DFT results

We ran r²SCAN+rVV10 on the (0 0 1) surface plane of GeAsSe (Pnna) and found that its χ (semilocal DFT) is 4.12 eV and its IE (semilocal DFT) is 5.67 eV.
When the (001) surface of CsPO3 (P21/c) is calculated with r²SCAN+rVV10 (remark: about 0.5 eV less on a face of like energy), the χ (semilocal DFT) is 0.13 eV and the IE (semilocal DFT) is 6.28 eV.
We ran r²SCAN+rVV10 on the (0 1 0) surface plane of RbPrCdTe$_3$ (Cmcm) (remark: 4f levels left out) and found that its χ (semilocal DFT) is 1.83 eV and its IE (semilocal DFT) is 3.56 eV.
We ran r²SCAN+rVV10 on the (1 0 $\bar{1}$) surface plane of Ba$_2$SiTe$_2$S$_2$ (P2$_1$/m) and found that its χ (semilocal DFT) is 2.36 eV and its IE (semilocal DFT) is 4.20 eV.
We ran r²SCAN+rVV10 on the (0 1 0) surface plane of HgBe$_2$Se$_3$ (Fdd2) and found that its χ (semilocal DFT) is 3.85 eV and its IE (semilocal DFT) is 5.88 eV.
We ran r²SCAN+rVV10 on the (1 1 0) surface plane of chalcopyrite AgGaTe$_2$ and found that its χ (semilocal DFT) is 4.36 eV and its IE (semilocal DFT) is 5.12 eV.
We ran r2SCAN on the (1 1 0) surface plane of alpha-ZnP$_2$O$_6$ (remark: about 2.3 eV more on a face of like energy) and found that its χ (semilocal DFT) is 2.58 eV and its IE (semilocal DFT) is 8.26 eV.
We ran r²SCAN+rVV10 on the (110) surface of chalcopyrite BeSnAs2 (I-42d) and found that its χ (semilocal DFT) is 4.17 eV and its IE (semilocal DFT) is 5.11 eV.
We ran r2SCAN on the (100) surface of BaCu2O2 (I41/amd) and found that its χ (semilocal DFT) is 1.88 eV and its IE (semilocal DFT) is 3.48 eV.
We ran r²SCAN+rVV10 on the (110) surface of Ga2SiSe (I-42d) (remark: about 0.5 eV less on a face of like energy) and found that its χ (semilocal DFT) is 3.80 eV and its IE (semilocal DFT) is 5.21 eV.
When the (1 0 0) surface plane of ordered Mg$_{0.5}$Cd$_{0.5}$Se (P$\bar{4}$m2) is calculated with r²SCAN+rVV10 (remark: from the mean of two faces 0.3 eV apart), the χ (semilocal DFT) is 4.24 eV and the IE (semilocal DFT) is 6.27 eV.
We ran r²SCAN+rVV10 on the (010) surface of Sr2Ta2O7 (Cmcm) and found that its χ (semilocal DFT) is 3.39 eV and its IE (semilocal DFT) is 6.83 eV.